Calculated properties

We ran rev-vdW-DF2 on SiCl4 adsorbed on Ni/Si-terminated NiSi(111) precovered with 2.6 PF3 per nm² (1.16 nm² cell) and found that its longest Cl-Si bond length in the adsorbate is 2.05 Å. We ran rev-vdW-DF2 on SiCl4 adsorbed on Si-terminated tetragonal MoSi2(112) precovered with 2.4 (CH3)3CN per nm² (1.65 nm² cell) and found that its longest Cl-Si bond length in the adsorbate is 2.04 Å. When adsorbed SiCl4 on Si-terminated NbSi2(10-12) carrying 5.2 pre-adsorbed I per nm² (slab cell with a surface area of 1.53 nm²) is calculated with rev-vdW-DF2, the longest Cl-Si bond length in the adsorbate is 2.04 Å.